Calculated properties

dissociation of Ir(acac)3* into Ir(acac)2* and acac* on Ir(211) with 5.5 preadsorbed H atoms per nm², 1.82 nm² cell, acac: acetylacetonate by harmonic transition-state theory on r2SCAN+rVV10//rev-vdW-DF2 (remark: the same calculation in rev-vdW-DF2 missed its lab check on clean surfaces' barriers; any barrier to entering the layer is left out; DFT didn't follow the whole path; may be too fast, as any rise to the separated fragments isn't counted) -> log10 of the reactive sticking coefficient at 300 °C, neglecting site blocking by the layer 0.0
the aqueous oxidation of the In-As bond of In(OH)2(H2O)-AsH2 (a cluster model of InAs) by H2O2, no further explicit waters, etchant at 1 mol/L, multistep oxidation by DLPNO-CCSD(T)/CBS//B3LYP-D4 plus ωB97M-V/SMD solvation (remark: this method missed its lab check; the change with temperature is unreliable; B3LYP-D4 and ωB97M-V disagree, so the saddle may be misplaced; the metal has fewer neighbors than in many solids, so may react far more easily than its film; the metal may hold too few waters; ωB97M-V's barriers on metals are below measured ones) -> log10 of the reaction rate per bond in 1/s from the Eyring equation at 80 °C with 1 M etchant -3.2
polar orthorhombic (Pca21) ZrO2 with Si on 3.12% of the cation sites and Sn on 3.12% of the cation sites, stress-free, one quasi-random Zr30SiSnO64 cell, single domain, axis 1 the long one and 3 along the polarization as counted from fluorite by DFT-HSE06 (remark: not checked against measurements) -> C44 81 GPa, C55 52 GPa, C66 100 GPa
reaction SiF3-OSi(OH)3 + HO2⁻ (aq, Si-O cleavage, anion O-O bond kept, SiO2 cluster model), 3 further explicit waters, etchant at 1 mol/L, an alternative to the lowest path found, associative path by PBE0-D3(BJ)/SMD//B3LYP-D4 (remark: this method missed its lab check; the vibrations don't confirm a saddle) -> Δ‡G at 25 °C (greatest increase from the reactants or any preceding local minimum) 48.2 kJ/mol
ferroelectric orthorhombic hafnium oxide, C substitutional on O, on the O site with 4 Hf neighbours at a mean 2.18 Å, net spin 0 μB at charge +6 and 1 μB at charge +5, in a metastable form at charge +6 by DD-r2SCAN (remark: it has rearranged away from the named sites; one charge is never the lowest (negative U); an unsure charge correction; a lower structure may be missing; such barriers missed their lab check, and real ones can be far lower) -> ΔEb for hole capture, q = +5 (classical, from potential energy curves along the configuration coordinate) 0.00 eV, Marcus barrier for valence-band hole capture by the +5 charge state 0.00 eV
α-Al2O3 (0001) (hydroxylated, bridging OH: 15.3 nm⁻²), surface O atom (bonded to 2 Al, and to Al of the adsorbate; 0.1 Å below the adsorbate-free surface's top heavy atom) beside the adsorbed product of the step O-H* + Al(OiPr)3 → O-Al(OiPr)2* + iPrOH, coverage 0.73 per nm² by r2SCAN ΔSCF on r2SCAN+rVV10 geometries (remark: its lab check passed, but had no case like this; the product may have lower forms) -> BE(O 1s) relative to E_vac of the surface prior to adsorption (single-line experimental calibration) 533.90 eV, O 1s binding energy shift relative to the substrate peak -0.34 eV, initial-state part of BE(O 1s) − BE(substrate O 1s) -0.78 eV, final-state contribution to the O 1s core-level shift relative to the substrate peak 0.44 eV
clean GaN(10-10) apart from one Mg atom occupying the nearest like top-layer site not bonded to the site, reaction NH3(g) + CH3* → NH2* + CH4(g) (exchange with a surface group; the molecule's H atom bonds to the surface group's C atom, and the rest of the molecule stays on the surface) at a surface Ga atom, a neighbouring N bears H, 1.32 nm² cell by r2SCAN+rVV10 (remark: not checked against measurements) -> Ea (relative to the adsorbed state) 1.57 eV, apparent activation energy (TS relative to the separated reactants) -0.07 eV, reverse barrier from the adsorbed products 0.92 eV
amorphous In-Ga-O with In:Ga = 1:2, Ga atom (neighbours O at 1.81, 1.95 and 1.96 Å; H at 1.54 Å; nearest metal Ga at 3.11 Å; 1.54 Å from the defect) at an O vacancy holding one H (charge -1; as H on metal; the missing O was bonded to 3 Ga; nearest metals Ga at 1.9 Å, Ga at 2.2 Å, Ga at 2.5 Å, Ga at 2.5 Å and Ga at 2.9 Å) by DFT-r2SCAN (remark: such values missed their lab check; a learned potential made the glass; metals trap two of the electrons, and in HSE06 such forms are almost never as stable as charge +1; includes a lasting rearrangement of the glass) -> ⁷¹Ga NMR quadrupolar coupling parameter C_Q -38.8 MHz, quadrupolar asymmetry 0.40
interstitial N2 in amorphous InGaZnO_x (In:Ga:Zn = 1:1:4), Fermi level at the conduction band minimum, against N2 gas by DFT-HSE06 (remark: a learned potential made the glass; not checked against measurements; without dispersion) -> σ(E_f) across void-adjacent sites for q = 0 0.30 eV
NiF2(110) facet, reaction Ni* + F* + HCOOH(g) → Ni(HCOO)* + HF(g) at a top Ni atom (originally bonded to 5 F), 1.20 nm² cell by r2SCAN+rVV10 (remark: not checked against measurements) -> energy change on ligand uptake -0.79 eV
Ca/Ti co-doped rocksalt Al0.67Sc0.33N with 4.17% Ca and 4.17% Ti on the cation sites, stress-free, one quasi-random Al28Sc16Ti2Ca2N48 cell by r2SCAN+rVV10 -> ECN(Ti) 5.7, mean bond length around Ti 2.071 angstrom, ECN(N) 5.7, mean bond length around N 2.109 angstrom
C2H5 adsorbed on Br-precovered Mo(110) with 5.3 Br atoms per nm², 1.12 nm² cell by rev-vdW-DF2 (remark: this method missed its lab check on clean surfaces; the layer rearranges into a higher form than its reference, and a lower one may exist) -> formation energy relative to CH4(g) and H2(g) 1.08 eV, ΔE_ads relative to the clean surface (positive = weaker adsorption) 0.67 eV
amorphous Ga-Zn-O with Ga:Zn = 1:1, O atom (bonded to 2 Ga and 2 Zn; to 2 Ga and 1 Zn without the defect; 2.70 Å from the defect) at an O vacancy (charge +2; the missing O was bonded to 2 Ga and 1 Zn; nearest metals Zn at 1.5 Å, Ga at 2.1 Å, Ga at 2.9 Å, Zn at 3.1 Å and Ga at 3.3 Å) by LAK on r2SCAN geometries (remark: such values missed their lab check; a learned potential made the glass; includes a lasting rearrangement of the glass) -> nuclear quadrupole coupling constant C_Q of ¹⁷O -3.31 MHz
Rh(111) + 12.1 Cl/nm² (adsorbed on the bare surface), reaction HCl(g) → Cl(surface) + 1/2 H2(g), 0.75 nm² cell by RPBE//r2SCAN+rVV10 (remark: r2SCAN+rVV10 missed its lab check; a rebuilt layer, which a real surface needn't reach; r2SCAN+rVV10's magnetism here may be an artefact) -> mean differential reaction energy over the range from zero to this coverage -0.04 eV
the gas-phase reaction [In(NMe2)3]2 → 2 In(NMe2)3 by a collision-limit estimate on PBE0-D3(BJ) (remark: not checked against measurements) -> upper-limit estimate of log10(k∞ / s⁻¹) at T = 200 °C -1.2, upper-limit estimate of log10(k∞ / s⁻¹) at T = 300 °C 2.4, upper-limit estimate of log10(k∞ / s⁻¹) at T = 400 °C 4.9
non-crystalline In2O3, In atom (bonded to 5 O; 3.75 Å from the defect) at an O vacancy with one H 3.8 Å away (charge -1; as H on metal; the missing O was bonded to 3 In; the metals nearest to the vacant site are In at 1.8 Å, In at 1.9 Å, In at 2.2 Å, In at 3.5 Å and In at 3.5 Å) by LAK on r2SCAN geometries (remark: such values missed their lab check, which had only other elements; a learned potential made the glass; it may ionize in a larger cell; metals trap two of the electrons, and in HSE06 such forms are almost never as stable as charge +1) -> QCC C_Q for In-115 -374 MHz
reaction Mo((CH3)3CN)(N(CH3)2)2* → Mo((CH3)3CN)(N(CH3)2)* + N(CH3)2* on Si-terminated Mo5Si3(110) by harmonic transition-state theory on r2SCAN+rVV10//rev-vdW-DF2 (remark: the same calculation in rev-vdW-DF2 missed its lab check on barriers; the barrier may be too low, as DFT didn't follow the whole path) -> 200 °C forward rate constant, log10(k/s⁻¹) 12.3, 300 °C forward rate constant, log10(k/s⁻¹) 12.4, 400 °C forward rate constant, log10(k/s⁻¹) 12.5
normal Si-Si bond near the interface between SiO2 and Si0.75Ge0.25(001) strained to the Si lattice constant, 1.5 Å into the Si0.75Ge0.25 from interface 1, at a site bonded to 1 O + 3 Si by DFT-HSE06 (remark: one site in one model; one charge is only metastable; this method missed its lab check) -> energy of the +2/0 transition level relative to the valence-band edge of Si0.75Ge0.25 -0.84 eV, thermodynamic transition level (+2/0), energy below the conduction band edge of Si0.75Ge0.25 1.75 eV, thermodynamic charge-state transition energy (+2/0) measured from the valence band top of amorphous SiO2 2.90 eV, EC − Et (+2/0, a-SiO2) 4.57 eV
Si-Si bond cleavage in Si(SiH3)(OH)2-SiH3 (a cluster model of silicon) by HF2⁻ in aqueous solution, 1 further explicit water, etchant at 1 mol/L, associative path by r2SCAN-D4/SMD//B3LYP-D4 (remark: this method missed its lab check; the change with temperature is unreliable; with so few waters the barrier may be far off) -> log10 of the reaction rate per bond in 1/s from the Eyring equation at 80 °C with 1 M etchant 3.6
wurtzite aluminum nitride, Cr substitutional on Al, charge +1, spin 1, about C3v symmetry, nucleus: Al with 4 N at 1.87 to 1.94 Å, 3.07 Å from the atom with the most spin, mean of 3 alike by r2SCAN on HSE06 geometries -> ²⁷Al CQ 6.17 MHz, local spin population from Voronoi analysis 0.006 electrons
PbZrO3 (Pbam), Ru on Zr's site by DFT-r2SCAN (remark: the spin is unsure) -> unpaired electron number in the q = +4 state 0.0, unpaired electron number in the q = +3 state 1, unpaired electron number in the q = +2 state 2, unpaired electron number in the q = +1 state 3, unpaired electron number in the q = 0 state 2, unpaired electron number in the q = -1 state 1
dimolybdenum carbide (Mo2C) (Pbcn, orthorhombic), Pd in solid solution, rich limits set by the pure elements or spontaneous vacancies, ignoring other compounds by optB86b-vdW on r2SCAN geometries (remark: the same calculation in r2SCAN missed its lab check) -> equilibrium activation energy for diffusion by the Mo vacancy mechanism, relative to its most stable site (Mo-rich limit) 5.19 eV, Q (V_Mo mechanism, equilibrium, C-rich, from the most stable site) 4.91 eV
Ge at the [1-210](10-13) STGB in hcp Ru (tilt axis [1-210], boundary plane (10-13)), one solute atom per 0.67 nm² by DFT-r2SCAN (remark: not checked against measurements; the host has moments that may be an artifact) -> surface binding energy of the solute relative to a substitutional site in bulk Ru, negative for binding, for the site inherited from the cleaved boundary -2.19 eV
six-coordinate site of α-AlF3(01-12), reaction AlBr2* + F* → Al vacancy + AlFBr2(g) at a top Al atom (originally bonded to 6 F), 1.92 nm² cell by RPBE//r2SCAN+rVV10 (remark: not checked against measurements; a state may be metastable) -> desorption energy of the volatile etch product 2.00 eV
vapor-phase ligand metathesis of SiH(CH3)3 with GeH4 giving SiH2(CH3)2 and GeH3CH3 by PW6B95-D3(BJ)//ωB97X-D3(BJ) (remark: not checked against measurements) -> ΔH‡ (298 K, singlet path, vs. separated reactants) 312.7 kJ/mol
β-Si3N4 (0001) surface with NH2 and NH densities of 6.0 and 6.0 nm⁻², respectively, reaction N-H* + Ni(acac)2 → N-Ni(acac)* + Hacac (first ligand exchange), 1.50 nm² cell by rev-vdW-DF2//r2SCAN+rVV10 (remark: r2SCAN+rVV10 missed its lab check on barriers; a spin crossing wasn't calculated) -> Ea (relative to the adsorbed state) 1.69 eV, apparent activation energy (TS relative to the separated reactants) 1.28 eV, reverse barrier from the adsorbed products 0.53 eV
zinc-blende SiGe (F-43m, cubic), W in an interstitial position, an ordered alloy, in the lowest form on its migration path by DFT-r2SCAN (remark: not checked against measurements) -> one third of the trace of the isotropic elastic dipole tensor, Tr(P)/3, in the 0 charge state (positive if the defect expands the lattice) 2.7 eV
rhombohedral barium titanate (R3m, rhombohedral), Ta in an interstitial position by DD-RSH-CAM (remark: a lower state may be missing; an unsure finite-size correction; the guest may have taken a host atom's site; this method missed its lab check on levels) -> zero-phonon energy for electron capture at a centre of charge +5 3.18 eV, Franck–Condon shift for electron capture at charge +5 1.66 eV, mean phonon energy ħω for electron capture at q = +5 50 meV, classical ΔEb for nonradiative electron capture at charge +5 0.35 eV, vertical emission energy for radiative electron capture by the +5 state 1.52 eV, emission linewidth at room temperature for electron capture by the +5 charge state 0.78 eV
atomic C adsorbed on Al-terminated γ-TiAl(110) precovered with 15.3 Al per nm², 1.37 nm² cell by rev-vdW-DF2 (remark: this method missed its lab check on clean surfaces) -> formation energy relative to CH4(g) and H2(g) 1.22 eV, ΔE_ads relative to the clean surface (positive = weaker adsorption) -0.02 eV
an extra Re atom in amorphous Ni60Nb40, relaxed from the largest voids, mean over sites by DFT-r2SCAN (remark: this method missed its lab check; a learned potential made the glass; single hops understate the barrier to diffusion) -> lowest single-hop migration barrier 1.69 eV
OH on the bare niobium (110) surface, coverage 0.81 per nm², intact by r2SCAN+rVV10 -> length of the shortest adsorbate-to-surface O-Nb bond 2.20 angstrom, largest Δr(O–H) upon adsorption -0.009 angstrom
protolytic elimination of HBr from TiBr3Cl + HCl to form TiBr2Cl2 in the gas phase by ωB97M-V//ωB97X-D3(BJ) -> Eckart tunneling correction factor for the highest transition state at 100 °C 1.2, Eckart tunneling correction factor for the highest transition state at 200 °C 1.1, Eckart tunneling correction factor for the highest transition state at 300 °C 1.1, Eckart tunneling correction factor for the highest transition state at 400 °C 1